Computed values

Task: estimate the r²SCAN+U result for rhombohedral GaFeO₃ (R3m, no. 160).
Answer: ΔEf -1.81 eV/atom